First-principles data

* perovskite SrHfO₃ with 1 Al substituting for Hf and 1 H interstitial per 8 formula units, stress-free P1 cell, most stable ordering found, pseudocubic frame with a ≤ b ≤ c: PBEsol (remark: not checked against measurements; the cell is polar, so this may be a frozen ferroelectric's response; includes local shifts around the defects) ionic polarization from formal charges 2.6 μC/cm²
* layered hexagonal AlN co-doped with 4.17 cat% Mg and 4.17 cat% Si, held flat, zero stress, one Al₄₄Mg₂Si₂N₄₈ special quasirandom structure (SQS): r2SCAN+rVV10 volume per cation site 19.41 Å³, c/a ratio 1.256
* reaction of adsorbed NH with adsorbed O to form adsorbed OH and adsorbed N on rhodium (111): r2SCAN+rVV10//rev-vdW-DF2 (remark: not checked against measurements; the slab's lower magnetic state isn't used) reaction energy (each species adsorbed separately) 0.28 eV
* Mo(111): cyclo[CH₂CH₂CH₂CH₂CHCH]* → cyclo[CH₂CH₂CH₂CHCHCH]* + H*: r2SCAN+rVV10//rev-vdW-DF2 (remark: not checked against measurements) reaction energy (each species adsorbed separately) -0.30 eV
* amorphous SiO2 with one OH group to six Si (modelled as Si36O75H6), one Kr atom, at one cell's lowest site, centred 3 Å from the nearest atom of the undisturbed glass, closest contact Kr to O 3.15 Å: PBE0-D3(BJ) on r2SCAN+rVV10 geometries (remark: not checked against measurements; the glass is a bond-switching model) solution energy (from the free gas, negative if bound) -0.19 eV
* dissociative electron attachment to gas-phase HOI yielding IO⁻ + H: CCSD(T)//ωB97X-D3(BJ) (remark: not checked against measurements) thermochemical threshold energy at 0 K 1.76 eV
* gas-phase dissociative electron attachment e⁻ + nPrNH2 → NH2CH2CH2⁻ + CH3, parent molecule: propylamine: PBE0-D3(BJ)//ωB97X-D3(BJ) (remark: not checked against measurements) thermochemical threshold energy at 0 K 3.57 eV
* fluorinated monoclinic HfO2(-111), with 18.3 F per nm², surface Hf atom (bonded to 5 F and 3 O; 2.0 Å below the adsorbate-free surface's top heavy atom) beside intact adsorbed acetylacetone (enol), coverage 0.76 per nm²: PBEsol ΔSCF on r2SCAN+rVV10 geometries (remark: its lab check passed, but had no case like this; the surface is metastable, as it has a lower form; its calibration, in a metal, may not carry over; a bond of the surface opens; less sure for a transition metal in a compound) core-level Hf 4f7/2 binding energy (from the vacuum level of the adsorbate-free surface, calibrated to one measured line) 24.15 eV
* FeSi-type RuSi in P213, B on Si's site, with the pure elements as reservoirs: r2SCAN with HSE06 band edges (remark: an unsure finite-size correction; not checked against measurements) formation energy with Fermi level in mid gap 1.80 eV, most stable charge with Fermi level in mid gap -1 e
* CH₃O(a) → CH₃(a) + O(a) on IrAl(110)-Al/Ir: harmonic transition-state theory on r2SCAN+rVV10//rev-vdW-DF2 (remark: the same calculation in rev-vdW-DF2 missed its lab check on barriers) log10 of the forward rate constant in s⁻¹ (200 °C) -3.4, log10 of the forward rate constant in s⁻¹ (300 °C) -0.5, log10 of the forward rate constant in s⁻¹ (400 °C) 1.6, log10 of the backward rate constant in s⁻¹ (300 °C, per site at unit coverages) -4.3
* amorphous InGaZnO_x (In/Ga/Zn molar ratio 4/1/1), O atom (bonded to 2 In and 2 Zn; to 2 In, 1 Ga and 1 Zn without the defect; 2.80 Å from the defect) at an O vacancy holding one H (charge -1; as H on metal; the missing O was bonded to 2 In, 1 Ga and 1 Zn; nearest metals Zn at 1.8 Å, In at 1.8 Å, Zn at 2.5 Å, In at 2.7 Å and In at 3.5 Å): HSE06 on r2SCAN geometries (remark: such values missed their lab check; a learned potential made the glass; it may ionize in a larger cell; metals trap two of the electrons, and in HSE06 such forms are almost never as stable as charge +1) quadrupole coupling C_Q of ¹⁷O 3.03 MHz
* pre-reactive complex in the gas-phase reaction of HfCl₄ with Si(CH₃)(OSiH₃)₃ to give Hf(CH₃)Cl₃ and SiCl(OSiH₃)₃, singlet; second reactant: a molecular model of a methyl; surface modeled: a low-k organosilicate: PBE0-D3(BJ)//ωB97X-D3(BJ) (remark: not checked against measurements) enthalpy at 298 K relative to the separated reactants -49.4 kJ/mol
* bimolecular gas-phase insertion step GeH₂ + GeH₄ → GeH₃GeH₃: CCSD(T)//ωB97X-D3(BJ) reaction enthalpy at 298 K -191.7 kJ/mol
* α-cristobalite SiO₂(101) surface with 4.9 single silanols/nm², etch step (*CH2)SiF2(CH3) + HF(g) → *CH3 + SiF3(CH3)(g) (HF breaking the last Si-C back bond), 1.63 nm² surface cell: r2SCAN+rVV10 zero-point correction to the activation barrier (from the adsorbed state) -0.10 eV, zero-point correction to the transition-state energy (relative to the separated reactants) -0.02 eV, zero-point correction to the adsorption energy before reaction 0.08 eV, zero-point correction to the reaction energy (from the separated reactants to the separated products) 0.08 eV
* aqueous [Ta(NO3)(OH)4(H2O)], octahedral, singlet, ligand bound by 1 O; ligand, in any protonation state: nitrate: B3LYP-D4/C-PCM with 12 explicit outer waters mean bond length from Ta to the ligand's O 2.353 Å, mean bond length from Ta to hydroxide 1.926 Å, mean bond length from Ta to water 2.160 Å, number of hydrogen bonds donated to the outer waters 5, number of hydrogen bonds accepted from the outer waters 6
* adsorbed COH on Ni/Si-terminated NiSi(111): rev-vdW-DF2 net Bader charge on the adsorbate -1.42 e, work function change on adsorption (one adsorbate per 1.16 nm²) -0.08 eV, highest harmonic wavenumber of the adsorbate 3562 cm-1
* amorphous InGaZnO4 with 6.9 OH per nm², reaction O-[C3H9Si]* + MoO2Cl2 → O-MoO2Cl* + [C3H9Si]Cl at a full inhibitor layer of (dimethylamino)trimethylsilane (bound by SiMe3(NMe2) + H* → SiC3H9* + C2H7N; 3.4 per nm²), 1.16 nm² cell: r2SCAN+rVV10 (remark: not checked against measurements; one patch of a glass that a learned potential made; the slab has a lower form) transition-state energy (relative to the separated reactants) 1.75 eV, activation barrier (from the adsorbed state) 2.08 eV, reaction energy (from the separated reactants to the adsorbed products) 1.38 eV, reaction energy (from the separated reactants to the separated products) -0.47 eV
* gas-phase reaction BMe(NH2)2 → BMe(NH2) + NH2: a collision-limit estimate on ωB97M(2)//PBE0-D3(BJ) (remark: not checked against measurements) log10 of an upper bound on the high-pressure rate constant in s⁻¹ (200 °C) -40.4, log10 of an upper bound on the high-pressure rate constant in s⁻¹ (300 °C) -30.1, log10 of an upper bound on the high-pressure rate constant in s⁻¹ (400 °C) -22.8
* bare W(110), tetrakis(dimethylamido)hafnium adsorbed on a full inhibitor layer of p-toluidine (bound by toluidine → C7H8N* + ½ H2; 2.0 per nm²), 1.48 nm² cell, gas at 10 Pa: transition-state theory on rev-vdW-DF2//r2SCAN+rVV10 (remark: not checked against measurements; with estimated vibrations) log10 of the equilibrium fractional coverage by the intact molecule, ignoring reactions (250 °C) -8.2
* α-aluminum oxide, Al-site Au, net charge -2, off-centre Au in the optimised geometry: PBEsol distance from Au to O (the 3 nearest O among the neighbors of Au and of its starting site) 2.07 Å, stretching force constant between Au and O (the 3 nearest O among the neighbors of Au and of its starting site) 11.0 eV/Å², distance from Au to O (the 4th to 6th nearest O among the neighbors of Au and of its starting site) 2.67 Å, stretching force constant between Au and O (the 4th to 6th nearest O among the neighbors of Au and of its starting site) 2.1 eV/Å²
* cubic yttria in Ia3̄, complex formed by interstitial O and Y-site Si, charge +1, on the Y site with 6 O at 2.25 to 2.33 Å, atom: Y with 7 O at 2.23 to 2.62 Å, 2.6 Å from the defect: HSE06 ΔSCF on r2SCAN geometries (remark: such values missed their lab check, which had only other elements) core-level Y 3d binding-energy shift (relative to the same site in the perfect crystal) 0.40 eV, core-level Y 3d binding-energy shift (relative to the mean over Y's sites in the perfect crystal) 0.37 eV
* hydroxylated m-ZrO₂(1̄11), bridging OH coverage 4.5 nm⁻², reaction O-H* + MoCl5 → O-MoCl4* + HCl at a full inhibitor layer of acetic acid (bound by AcOH + OH* → C2H3O2* + H2O; 4.5 per nm²), less one molecule per cell,, lateral cell area 1.33 nm², under 10 Pa of gas: transition-state theory on rev-vdW-DF2//r2SCAN+rVV10 (remark: not checked against measurements; an unconfirmed saddle; with estimated vibrations) log10 of the net rate per site in s⁻¹, ignoring competing reactions (250 °C) -0.3, log10 of the net rate per site in s⁻¹, ignoring competing reactions (400 °C) -0.3, log10 of the net rate per site in s⁻¹, ignoring competing reactions (550 °C) -0.3
* a-InZnO (In:Zn = 1:5), O atom (of a hydroxyl; neighbours Zn at 1.99 Å (which has 4 O), Zn at 2.04 Å (4 O), Zn at 2.10 Å (5 O); H at 0.966 Å; 0.97 Å from the defect) at interstitial H (charge +1; as a hydroxyl; nearest metals Zn at 2.3 Å, Zn at 2.4 Å, Zn at 2.4 Å, Zn at 2.5 Å and Zn at 2.9 Å): HSE06 ΔSCF on r2SCAN geometries (remark: a learned potential made the glass; includes a lasting rearrangement of the glass; without the cell's charged background, about 0.2 eV higher per unit of positive charge) core-level O 1s binding-energy shift (relative to its element's mean in the defect-free film) 1.70 eV
* Co (cobalt) in Fm3̄m, unsupported 1.21-nm-thick nanosheet with (100) faces, made, d = 7 ML, current parallel to [001], T = 300 K: r2SCAN on rescaled PBEsol geometries (remark: not checked against measurements) ballistic conductance per width (Fermi level shifted by -0.2 eV) 19.0 G₀/nm, ballistic conductance per width (Fermi level shifted by -0.1 eV) 18.8 G₀/nm, ballistic conductance per width (Fermi level shifted by +0.1 eV) 20.2 G₀/nm, ballistic conductance per width (Fermi level shifted by +0.2 eV) 20.8 G₀/nm